Compound  Symmetry  Functional  Result
Cd3LiRb4F12  Im-3m, #229  r²SCAN  bare Drude plasma energy 1.18 eV; lowest plasmon frequency 0.81 eV; extent of the optically clear region above the plasmon energy 0.00 eV; solar absorptance at zero transmittance 90 %; VLT (10 nm film) 96 %; absorptive part ε2 of the interband dielectric function averaged from 800 to 2500 nm 0.93
GaIrYCa  Amm2, #38  r²SCAN  bare Drude plasma energy 3.54 eV; lowest principal unscreened plasma frequency 3.37 eV; lowest plasmon frequency 8.19 eV; plasmonic figure of merit −ε′/ε″ at 633 nm 0.27; solar absorptance at zero transmittance 41 %; VLT (10 nm film) 27 %
Sn4AgRu  I4/mcm, #140  r²SCAN  bare Drude plasma energy 3.60 eV; lowest principal unscreened plasma frequency 3.46 eV; lowest plasmon frequency 13.89 eV; solar absorptance at zero transmittance 45 %; VLT (10 nm film) 15 %; spectral width of the hyperbolic regime 0.00 eV
Zn2ScY3  Pmc21, #26  r²SCAN  bare Drude plasma energy 1.35 eV; lowest principal unscreened plasma frequency 1.25 eV; lowest plasmon frequency 12.71 eV; plasmonic figure of merit −ε′/ε″ at 633 nm 0.13; solar absorptance at zero transmittance 44 %; VLT (10 nm film) 28 %
Mo5W4V4  C2/m, #12  r²SCAN  bare Drude plasma energy 6.35 eV; lowest principal unscreened plasma frequency 6.24 eV; lowest plasmon frequency 11.05 eV; plasmonic figure of merit −ε′/ε″ at 633 nm 0.07; solar absorptance at zero transmittance 35 %; VLT (10 nm film) 17 %
IrCoFe6  Cmmm, #65  r²SCAN  bare Drude plasma energy 4.96 eV; lowest principal unscreened plasma frequency 4.76 eV; lowest plasmon frequency 15.72 eV; plasmonic figure of merit −ε′/ε″ at 633 nm 0.06; solar absorptance at zero transmittance 39 %; VLT (10 nm film) 22 %
CuRu2Sc3  Cmmm, #65  r²SCAN  bare Drude plasma energy 4.37 eV; lowest principal unscreened plasma frequency 4.03 eV; lowest plasmon frequency 12.04 eV; solar absorptance at zero transmittance 42 %; VLT (10 nm film) 31 %; spectral width of the hyperbolic regime 0.00 eV
CuSc4S2  Cmcm, #63  r²SCAN  bare Drude plasma energy 2.29 eV; lowest principal unscreened plasma frequency 1.69 eV; lowest plasmon frequency 13.14 eV; plasmonic figure of merit −ε′/ε″ at 633 nm 0.09; solar absorptance at zero transmittance 50 %; VLT (10 nm film) 43 %
W5V6Nb  Immm, #71  r²SCAN  bare Drude plasma energy 6.86 eV; lowest principal unscreened plasma frequency 6.52 eV; lowest plasmon frequency 11.68 eV; solar absorptance at zero transmittance 35 %; VLT (10 nm film) 17 %; spectral width of the hyperbolic regime 0.00 eV
Sc8As3PSe4  R-3m  r²SCAN  bare Drude plasma energy 4.27 eV; lowest principal unscreened plasma frequency 3.71 eV; lowest plasmon frequency 1.43 eV; extent of the optically clear region above the plasmon energy 0.00 eV; solar absorptance at zero transmittance 60 %; VLT (10 nm film) 53 %
GaSc3O  C2/m, #12  r²SCAN  bare Drude plasma energy 2.36 eV; lowest principal unscreened plasma frequency 1.76 eV; lowest plasmon frequency 13.90 eV; solar absorptance at zero transmittance 48 %; VLT (10 nm film) 30 %; spectral width of the hyperbolic regime 0.00 eV
CuNi2Sc2  C2/c, #15  r²SCAN  bare Drude plasma energy 3.09 eV; lowest principal unscreened plasma frequency 2.18 eV; lowest plasmon frequency 13.16 eV; plasmonic figure of merit −ε′/ε″ at 633 nm 0.11; solar absorptance at zero transmittance 40 %; VLT (10 nm film) 23 %
AgCu4Ca2Ge3  P-4m2, #115  r²SCAN  bare Drude plasma energy 4.95 eV; lowest principal unscreened plasma frequency 3.85 eV; lowest plasmon frequency 13.47 eV; plasmonic figure of merit −ε′/ε″ at 633 nm 0.84; solar absorptance at zero transmittance 36 %; VLT (10 nm film) 42 %
Al5Co2Y  Immm, #71  r²SCAN  bare Drude plasma energy 4.28 eV; lowest principal unscreened plasma frequency 3.63 eV; lowest plasmon frequency 16.07 eV; solar absorptance at zero transmittance 43 %; VLT (10 nm film) 25 %; spectral width of the hyperbolic regime 0.00 eV
Ni9Ga2Sn  P4/mmm  r²SCAN  bare Drude plasma energy 3.18 eV; lowest principal unscreened plasma frequency 3.04 eV; lowest plasmon frequency 17.28 eV; plasmonic figure of merit −ε′/ε″ at 633 nm 0.53; solar absorptance at zero transmittance 33 %; VLT (10 nm film) 21 %
Hf2ZrRu3  P4/mmm  r²SCAN  bare Drude plasma energy 4.35 eV; lowest principal unscreened plasma frequency 4.23 eV; lowest plasmon frequency 12.57 eV; solar absorptance at zero transmittance 47 %; VLT (10 nm film) 22 %; spectral width of the hyperbolic regime 0.00 eV